amorphous Ga-Zn oxide (Ga:Zn = 1:2), Zn atom (bonded to 5 O; 3.35 Å from the defect) at interstitial H (charge -1; as H on metal; nearest metals Zn at 1.6 Å, Zn at 2.0 Å, Zn at 2.4 Å, Ga at 2.5 Å and Ga at 2.9 Å); r²SCAN (remark: such values missed their lab check; a learned potential made the glass; usually not the lowest form at this charge; includes a lasting rearrangement of the glass); electric quadrupole interaction constant C_Q(⁶⁷Zn): -10.3 MHz; η (EFG): 0.48
gallium zinc oxide (amorphous, 1 Ga per 5 Zn), Zn atom (bonded to 4 O at 1.95 to 2.07 Å), defect-free, quenched sample 6; HSE06 on r2SCAN geometries (remark: such values missed their lab check; a learned potential made the glass); electric quadrupole interaction constant C_Q(⁶⁷Zn): 17.1 MHz
indium zinc oxide (amorphous, 1 In per 2 Zn), Zn atom (bonded to 3 O; to 4 O without the defect; 1.59 Å from the defect) at an O vacancy with one H 2.9 Å away (charge -1; as H on metal; the missing O was bonded to 4 Zn; the metals nearest to the vacant site are Zn at 1.5 Å, Zn at 1.6 Å, Zn at 1.8 Å, Zn at 2.3 Å and Zn at 3.2 Å); HSE06 on r2SCAN geometries (remark: such values missed their lab check; a learned potential made the glass; it may ionize in a larger cell; metals trap two of the electrons, and in HSE06 such forms are almost never as stable as charge +1); electric quadrupole interaction constant C_Q(⁶⁷Zn): -18.2 MHz
indium zinc oxide (amorphous, 1 In per 5 Zn), Zn atom (bonded to 4 O; 2.61 Å from the defect) at interstitial H (charge -1; as H on metal; nearest metals Zn at 1.7 Å, Zn at 1.7 Å, Zn at 2.6 Å, In at 2.6 Å and In at 3.3 Å); HSE06 on r2SCAN geometries (remark: such values missed their lab check; a learned potential made the glass; usually not the lowest form at this charge); electric quadrupole interaction constant C_Q(⁶⁷Zn): 18.8 MHz